{"compound": "Al₂SnWO₈", "space_group": "#8", "system": "Bi at the Sn position (Bi_Sn), 1-in-4 replacement", "method": "PBEsol", "substitution energy [eV]": 2.85}
{"compound": "PtPd3In4", "space_group": "R3", "method": "vdW-DF", "density of states within about 0.4 eV of the Fermi level [states/eV per atom]": 0.293}
{"compound": "CsRbCd2SbAs", "space_group": "Imm2", "method": "r2SCAN", "elastic Debye temperature [K]": 149.1}
{"compound": "Ti₃Si", "space_group": "#223", "system": "Nb at the Ti position (Nb_Ti), 1-in-24 replacement", "method": "vdW-DF-C09", "density of states within about 0.4 eV of the Fermi level [states/eV per atom]": 1.400}
{"compound": "(100)-oriented CrGeO₄ surface", "space_group": "#109", "system": "9.3 Å thick film", "method": "r2SCAN+rVV10", "work function [eV]": 6.22}
{"compound": "(010)-oriented orthorhombic Cu₂GeSe₃ surface", "system": "17.5 Å thick film", "method": "PBEsol", "surface energy [J/m2]": 0.35}
{"compound": "Ti2TaMo2", "space_group": "R-3m", "system": "(0001) surface, 4.6 Å film", "method": "r2SCAN", "calculated band gap [eV]": 0.00}
{"compound": "In₆TeS₂Se₃", "space_group": "#8", "system": "2D sheet, 2L", "method": "rVV10", "remark": "doubtful", "electron affinity [eV]": 4.83}
{"compound": "PbSnTe₂", "space_group": "#38", "system": "Al at the Sn position (Al_Sn), 1-in-6 replacement", "method": "LDA", "calculated widest gap near the Fermi level [eV]": 0.220, "calculated gap between filled and empty levels [eV]": 0.000}
{"compound": "Sr₂LaNbN₄", "space_group": "#31", "system": "neutral N vacancy (V_N) (site 1 of 3), 32 atoms per supercell", "method": "r2SCAN", "net spin moment of the cell [μB]": 1}
{"compound": "(100)-oriented YAgS₂ surface", "space_group": "#10", "system": "6.5 Å thick film", "method": "SevenNet-0 (machine-learned potential)", "surface energy [J/m2]": 0.29}
{"compound": "Ni₆InSb", "space_group": "#123", "system": "neutral Sb on the Ni site (Sb_Ni) (next to 8 Ni and 4 Sb), 32 atoms per supercell, pure elements as reference", "method": "SevenNet-0 (machine-learned potential)", "defect formation energy [eV]": 2.23}
{"compound": "TiSiC₂", "space_group": "#115", "method": "DD-r2SCANH", "calculated widest gap near the Fermi level [eV]": 1.449, "calculated gap between filled and empty levels [eV]": 1.449}
{"compound": "Fe₂AgS₃", "space_group": "#64", "system": "Zn at the Ag position (Zn_Ag), 1-in-4 replacement", "method": "vdW-DF", "density of states within about 0.4 eV of the Fermi level [states/eV per atom]": 0.786}
{"compound": "BaSr₈Ca₄", "system": "(100) thin film, thickness ≈ 7 Å, indices referred to the ordered cell, Eu substituted for the outermost Ca", "method": "EV93", "work function [eV]": 2.32}
{"compound": "(010)-oriented Ga₂Ti₂O₇ surface", "space_group": "#14", "system": "14.7 Å thick film", "method": "r2SCAN+D3(BJ)-ATM", "surface energy [J/m2]": 1.19}
{"compound": "PtCoAl₃", "space_group": "#11", "method": "PBEsol", "volume [Å³/atom]": 14.6}
{"compound": "(100)-oriented BaPdP surface", "space_group": "#109", "system": "8.7 Å thick film", "method": "r2SCAN+SOC", "density of states within about 0.2 eV of the Fermi level [states/eV per atom]": 0.683}
{"compound": "Ag₂PO₄", "space_group": "#139", "method": "BLYP", "density of states within about 0.4 eV of the Fermi level [states/eV per atom]": 0.400}
{"compound": "BaTiO₃", "space_group": "#20", "system": "P at the O position (P_O) (site 3 of 5), 1-in-18 replacement", "method": "r2SCAN", "substitution energy [eV]": 7.00}
{"compound": "SrYAgSe₃", "space_group": "#63", "system": "Br at the Se position (Br_Se) (5-fold site), 1-in-18 replacement", "method": "PET-MAD-S 1.6 (machine-learned potential)", "substitution energy [eV]": -0.04}
{"compound": "Ge₆SSeTe₄", "space_group": "#156", "method": "LDA", "shear modulus (Hill average) [GPa]": 28.99, "Young's modulus (Hill average) [GPa]": 72.35, "elastic constant C11 [GPa]": 113.8, "elastic constant C12 [GPa]": 26.80}
{"compound": "ScPd₅In₂", "space_group": "#139", "system": "neutral N interstitial defect (Nᵢ), 32 atoms per supercell, pure elements as reference", "method": "r2SCAN", "defect formation energy [eV]": 0.92}
{"compound": "AgCuSnTe₃", "space_group": "#11", "system": "neutral Te on the Ag site (Te_Ag), 24 atoms per supercell", "method": "LDA", "remark": "doubtful: the cells may differ in a second way, such as a distortion that only some of them made, so their differences needn't come from the stated change", "density of states within about 0.4 eV of the Fermi level [states/eV per atom]": 0.436}
{"compound": "La2Sb", "space_group": "Pnma", "system": "(001) surface, 10.5 Å film", "method": "PBEsol", "surface energy [J/m2]": 0.93}
{"compound": "(001)-oriented Na₄LiI₅ surface", "space_group": "#71", "system": "11.2 Å thick film", "method": "HSE06", "mean distance to the nearest neighbour [Å]": 3.126, "distance between the film's outermost nuclei [Å]": 9.165, "shortest distance between two atoms [Å]": 3.053}
{"compound": "ScAuSi", "space_group": "P-6m2", "system": "(11-20) surface, 8.4 Å film", "method": "PBEsol", "density of states within about 0.2 eV of the Fermi level [states/eV per atom]": 0.582}
{"compound": "Hg2Zn2Se3Te", "space_group": "P-4m2", "system": "neutral F interstitial, 32-atom cell", "method": "PBEsol", "remark": "doubtful", "net spin moment of the cell [μB]": 0.142, "largest spin moment on one atom [μB]": 0.064}
{"compound": "ScPtPdNi", "space_group": "#47", "system": "Au at the Pd position (Au_Pd), 1-in-8 replacement", "method": "PBEsol+DMFT", "largest lasting moment of a d shell in the paramagnet [μB]": 0.314, "largest instantaneous moment of a d shell [μB]": 1.012}
{"compound": "(110)-oriented Nb₂Ru₃In surface", "space_group": "#123", "system": "4.5 Å thick film", "method": "HISS", "remark": "doubtful: it includes the strain energy of another functional's geometry", "surface energy [J/m2]": 2.14}
{"compound": "(110)-oriented Ba₂SrMg surface", "space_group": "#123", "system": "12.2 Å thick film", "method": "MS0", "remark": "doubtful", "density of states within about 0.2 eV of the Fermi level [states/eV per atom]": 1.180}
{"compound": "Pb3Sn2SeTe4", "space_group": "I4/mmm", "method": "optB88-vdW", "volume [Å³/atom]": 34.5}